Calculated properties

subsurface interstitial O under the Si-terminated NbSi2(10-12) surface (the most weakly bound atom of an adsorbed layer of 4.9 O atoms/nm² (5 per cell), with the others left on the surface, most stable site 2.15 to 4.3 Å deep) was studied in rev-vdW-DF2, where its vibrational wavenumber of O in the frozen host (lowest of its three modes) equals 285 cm-1, its middle of three vibrational eigenfrequencies with only the O atom free to move equals 330 cm-1 and its frequency ν of the stiffest of the three localized O modes with the host held fixed equals 718 cm-1.

Within PBE0-D3(BJ), gaseous NbCl4(OEt) is found to have a shortest Nb-Cl distance, centre to ligand of 2.279 Å, a longest Nb–Cl distance from central atom to ligand of 2.333 Å, a coordination bond length Nb-O, central atom to ligand of 1.831 Å, an intrinsic atomic orbital (IAO) charge of the central Nb atom of 1.38 e and a Bader charge of the central Nb atom of 2.52 e.

The reaction C6H6N* + H2 → aniline + H* at a full inhibitor layer of aniline (bound by aniline + OH* → C6H6N* + H2O; 4.5 per nm²) on amorphous Al$_2$O$_3$ surface with an OH density of 7.2 nm⁻² (1.11 nm² supercell, gas pressure 10 Pa) was studied in transition-state theory on HSE06-D3(BJ)//r²SCAN+rVV10 (remark: r2SCAN+rVV10 missed its lab check on layers' densities and losses; one patch of a glass that a learned potential made; the slab has a lower form), where its Arrhenius E$_a$ of the reaction from the adsorbed state at 250 °C equals 1.74 eV, its log10 k$_{fwd}$ (k$_{fwd}$ in s⁻¹, adsorbed reactant) at 250 °C equals -5.1, its lg(k$_{rev}$/s⁻¹), T = 250 °C equals 6.9 and its log10 of the probability of reaction per gas-surface collision at 250 °C equals -19.2.

Within PBEsol on HSE06 geometries, the Al$_{N}$ defect in AlN (charge +3, spin 1/2, about C1 symmetry, nucleus: N with 4 Al at 1.83 to 1.93 Å, 2.82 Å from the atom with the most spin) (remark: this charge is never the stable one) is found to have a ¹⁴N isotropic hyperfine coupling constant of 15.9 MHz, a dipolar hyperfine coupling T of ¹⁴N (A∥ = A$_{iso}$ + 2T) of 2.59 MHz, a ¹⁴N nuclear quadrupole coupling constant of -0.27 MHz and a spin density integrated over the atom's Voronoi cell of 0.059 electrons.

the third transition state in the aqueous cleavage of the Si-O bond of Si(OSiH3)3-OH (a cluster model of SiO2) by NH2O⁻ (3 further explicit waters, etchant at 1 mol/L, associative path; at this point: Si-O breaks and H transfer) was studied in B3LYP-D4/C-PCM, where its Si–O distance to the leaving group equals 1.927 Å and its imaginary frequency magnitude equals 890 cm-1.

Within HSE06, Cr_S point defect in suspended monolayer 2H-WS$_2$ (remark: such values missed their lab check) is found to have a (+1/0) CTL above the VBM of 0.62 eV, a (+1/0) CTL below the CBM of 1.74 eV, an ε(+1/0) vs. vacuum of -5.49 eV, a (0/-1) CTL above the VBM of 1.71 eV, a (0/-1) CTL below the CBM of 0.66 eV and an ε(0/-1) vs. vacuum of -4.41 eV.

Within HSE06 on r²SCAN+rVV10 geometries, wurtzite Ga0.75Sc0.25N with In on 4.17% of the cation sites (stress-free, one quasi-random Ga34Sc12In2N48 cell) (remark: this method missed its lab check) is found to have a calculated VBM–CBM gap (counting any defect levels) of 3.48 eV.

Within r²SCAN+rVV10 with HSE06 band edges, the Nb$_{In}$ defect in InAs (remark: spin-orbit coupling matters here, and is left out; less sure for a partly filled d or f shell; this method missed its lab check) is found to have a (+1/0) CTL above the VBM of 0.40 eV and a (+1/0) CTL below the CBM of 0.02 eV.

Within transition-state theory on r²SCAN+rVV10, the reaction N-H* + TiCl4 → N-TiCl3* + HCl at a full inhibitor layer of acetic acid (bound by AcOH + NH2* → C2H3O2* + NH3; 4.3 per nm²), less one molecule per cell, on amorphous Si3N4 with 4.3 NH2 and 4.3 NH per nm² (1.16 nm² cell, gas at 10 Pa) (remark: not checked against measurements; its edge-sharing tetrahedra may be unusually reactive; one patch of a glass that a learned potential made; the slab has a lower form; with estimated vibrations) is found to have an Arrhenius E$_a$ of the reaction from the adsorbed state at 250 °C of 1.28 eV, a log₁₀ of the Arrhenius prefactor for the surface reaction starting from the adsorbed state, in s⁻¹, at 250 °C of 13.1, a log10 k$_{fwd}$ (k$_{fwd}$ in s⁻¹, adsorbed reactant) at 250 °C of 0.8, a lg(k$_{rev}$/s⁻¹), T = 250 °C of 10.4 and a log10 of the probability of reaction per gas-surface collision at 250 °C of -2.5.

an NbOI2-type monolayer of NbOI2 (at -2% strain along the metal-oxygen chain axis with the other axis held, relaxed from a polar start) was studied in PBEsol (remark: not checked against measurements; it has no polar well), where its lattice constant along the metal-oxygen chain axis equals 3.783 Å, its lattice constant along the halogen-bridged axis equals 7.466 Å, its thickness between the outermost atomic planes equals 4.56 Å, its metal dimerization (long minus short metal-metal distance across the halogen bridges) equals 1.256 Å, its 2D stress along the metal-oxygen chain axis (positive if tensile) equals -5.00 N/m and its 2D stress along the halogen-bridged axis (positive if tensile) equals -0.05 N/m.

gaseous ZnCl(NH2) (name: amidochlorozinc) was studied in ωB97X-D3(BJ), where its Zn–Cl distance equals 2.093 Å, its Zn–N distance equals 1.811 Å and its ∠Cl–Zn–N equals 176 degrees.

CH$_4$ on Mo(110) was studied in optB88-vdW//rev-vdW-DF2 (remark: the same calculation in rev-vdW-DF2 missed its lab check on binding energies), where its ΔG$_{ads}$ (harmonic approximation, 200 °C, 10 Pa) equals 0.61 eV, its ΔG$_{ads}$ (harmonic approximation, 300 °C, 10 Pa) equals 0.76 eV and its ΔG$_{ads}$ (harmonic approximation, 400 °C, 10 Pa) equals 0.90 eV.